DFT results

- GaAg3La4 [Pmm2, orthorhombic]: r²SCAN (remark: the magnetic order is undecided) maximum on-site magnetic moment 0.14 μ_B, saturation magnetisation μ_0M_s 0.07 T, abs(P(EF)) 12 %
- ReBi7Sb24Se48 [Cm, monoclinic]: r²SCAN+rVV10 (remark: the magnetic order is undecided) maximum on-site magnetic moment 1.17 μ_B, saturation magnetisation μ_0M_s 0.01 T, energy change from FM to the most stable non-FM ordering 0.0 meV per magnetic atom
- Mn16O31N [Fmm2, orthorhombic]: r²SCAN+U maximum on-site magnetic moment 2.56 μ_B, saturation magnetisation μ_0M_s 0.13 T, energy change from FM to the most stable non-FM ordering -28 meV per magnetic atom
- Ga3La4Ge [Pmm2, orthorhombic]: r²SCAN (remark: the magnetic order is undecided) maximum on-site magnetic moment 0.17 μ_B, saturation magnetisation μ_0M_s 0.07 T, abs(P(EF)) 43 %
- ReGaCa2O6 [P21/c, monoclinic]: r²SCAN maximum on-site magnetic moment 0.91 μ_B, saturation magnetisation μ_0M_s 0.21 T, abs(P(EF)) 100 %, energy change from FM to the most stable non-FM ordering 11 meV per magnetic atom
- γ-Co2SiO4: HSE06 (remark: the magnetic order is undecided) maximum on-site magnetic moment 2.63 μ_B, saturation magnetisation μ_0M_s 1.04 T, energy change from FM to the most stable non-FM ordering 25 meV per magnetic atom; vs experiment: Co2SiO4 (Pnma): ordered moment = 3.35 μB (single crystal, for Co, 2.5 K, Co2 (4c) site, neutron diffraction)
- Na7LiSr8Mn8H48 [Cm]: r²SCAN (remark: the magnetic order is undecided) maximum on-site magnetic moment 1.53 μ_B, saturation magnetisation μ_0M_s 0.17 T, energy change from FM to the most stable non-FM ordering -1 meV per magnetic atom
- Y3Zn3Al2 [Cmcm]: r²SCAN (remark: the magnetic order is undecided) maximum on-site magnetic moment 0.07 μ_B, saturation magnetisation μ_0M_s 0.03 T, abs(P(EF)) 35 %
- NbIr2Ti6Sr7O24 [P1, triclinic]: r²SCAN (remark: the magnetic order is undecided) maximum on-site magnetic moment 0.45 μ_B, saturation magnetisation μ_0M_s 0.02 T, energy change from FM to the most stable non-FM ordering 0.0 meV per magnetic atom
- NbMnSe5 [P21/m, monoclinic]: r²SCAN (remark: the magnetic order is undecided) maximum on-site magnetic moment 3.64 μ_B, saturation magnetisation μ_0M_s 0.00 T, abs(P(EF)) 0.00 %, energy change from FM to the most stable non-FM ordering -2 meV per magnetic atom
- SnCoF6 [R-3, rhombohedral]: r²SCAN+U maximum on-site magnetic moment 2.66 μ_B, saturation magnetisation μ_0M_s 0.00 T, energy change from FM to the most stable non-FM ordering -1 meV per magnetic atom
- Gd3Sc5O12 [Ia-3d]: r²SCAN (remark: the magnetic order is undecided) maximum on-site magnetic moment 6.90 μ_B, saturation magnetisation μ_0M_s 0.00 T, energy change from FM to the most stable non-FM ordering 0.0 meV per magnetic atom